Cd2TiMnO6 in P4/mmm | revPBE | largest spin moment on one atom 2.632 μB